compound  space group  system  method  remark  result
Ba6Mg7F26  Immm  -  r²SCAN  -  depth of the self-trapped hole's level 4.66 eV; hole self-trapping energy 1.76 eV
W7Mo  R-3m  dilute Sn solute  r²SCAN  -  heat of solution of Sn 1.63 eV; heat of solution of Sn at saturation 1.63 eV; change of volume by one atom of Sn 3.7 Å³
Cu4Al4MoO4(SO4)7  Cm  -  r²SCANh  -  theoretical band gap 2.79 eV
NbS2ICl  P-1  -  r²SCAN+rVV10  -  formation energy -1.02 eV per atom
Ta3Al2N  P4_132  -  r²SCAN+rVV10  -  density 11.88 g/cm³; energy above competing phases -6 meV/atom; cohesive energy 6.96 eV/atom; states at Fermi level 0.26 per eV per atom
HgSnSe  P2_1/m  -  r²SCAN+rVV10  -  volume 28.5 Å³ per atom
HfZn  Pm-3m  -  r²SCAN  -  bulk modulus 126 GPa
LaCoN3  C2/m  -  r²SCAN+rVV10  -  density 5.15 g/cm³; energy above competing phases 49 meV/atom; cohesive energy 5.35 eV/atom
Cu2AlBS4  I-4  -  an optimally tuned hybrid (PBE-based, with a spin-orbit correction)  -  theoretical excess of the least direct gap over the band gap, by the optimally tuned hybrid 0.00 eV
ScNiAl  P-62m  -  r²SCAN  -  net magnetic moment 0.00 μB per atom
LaSc3Se6  P21/m  -  HSE06  -  theoretical band gap 1.01 eV
PdPtBi2  P-3m1  (11-20)-oriented surface  r²SCAN  on (11−20), next to Pd and Pt  energy of H2S's fragments side by side in r2SCAN -0.95 eV
Lu2Ge2O7 (lutetium digermanate)  C2/m  (20-1)-oriented surface  r²SCAN  -  surface energy 1.14 J/m²
CuAl2-type iron distannide  -  double counting: fixed, kelvin: 600  r²SCAN+DMFT at 600 K with a fixed double counting  -  magnetic ions' share of the states at the poorer edge of the gap by DMFT, taken as 0 if there is no gap or a wide band sets it 0.00 %
Pd3Bi2S2  I2_13  -  r²SCAN  -  formation energy -0.39 eV per atom
Al5As3S3  Pmm2  (110)-oriented surface  the study of adsorption in HSE06+D4 (starting from r²SCAN's structures)  -  adsorption energy of O by HSE06+D4 -2.55 eV; adsorption energy of S by HSE06+D4 -2.48 eV; adsorption energy of O less that of S by HSE06+D4 -0.07 eV
Ba2Zn2P3  C2/m  Ne interstitial (Ne_i)  r²SCAN+rVV10  -  binding energy of one added Ne atom -0.83 eV; volume that one added Ne atom takes up 12.1 Å³; change of the cell's net moment with one Ne atom added 0.00 μB
SrAg6Si2  P4/mmm  -  r²SCAN+rVV10  -  bulk modulus 92 GPa
Cu4ZrS4  I-42m  -  r²SCAN  -  volume 18.5 Å³ per atom
ZnBe2Se3  Cc  As on the Se site (As_Se)  r²SCAN, against HSE06's band edges  -  defect's acceptor level, above the valence-band top 1.14 eV; defect's deepest level, from the nearer band edge 1.14 eV
CeGeSi  I4_1md  -  r²SCAN  -  volume 21.8 Å³ per atom
SrTiN2  P4/nmm  -  HSE06  -  net magnetic moment 0.00 μB per atom
GaZr31N32  Pm-3m  -  r²SCAN  -  formation energy -1.86 eV per atom
Ta3AlC2 MAX phase  -  (10-10)-oriented surface  BEEF-vdW, on RPBE's structures  -  adsorption energy of CO by BEEF-vdW -1.40 eV
La2ZnO4  Cmce  (100)-oriented surface  r²SCAN+rVV10  -  surface energy 1.13 J/m²
LaBi3Se6  P21/m  -  r²SCAN+rVV10  -  net magnetic moment 0.00 μB per atom
Ruddlesden-Popper dibarium stannate  -  (001)-oriented surface  band alignment in G0W0 (on r²SCAN's bands)  -  ionisation energy by G0W0 5.26 eV; electron affinity by G0W0 at the most stable face 0.34 eV
CaPd4Si2  P4_2/mnm  (211)-oriented surface  RPBE  -  adsorption energy of H by RPBE -0.21 eV; adsorption energy of O by RPBE -1.06 eV; adsorption energy of H less that of O by RPBE 0.85 eV
K2Sb4S7  C2/c  (20-1)-oriented surface  r²SCAN+rVV10  -  surface energy 0.38 J/m²
CrSI  Pmmn  -  r²SCAN  -  volume 26.9 Å³ per atom
Ba3NiO4  R-3  -  r²SCAN+U  -  density 5.99 g/cm³; energy above competing phases 30 meV/atom
LiAs (lithium monoarsenide)  P2_1/c  -  r²SCAN+rVV10  -  binding energy of a hydrogen-like donor 21.5 meV; orbital radius of a hydrogen-like donor 16.9 Å; static permittivity that screens a point charge 19.3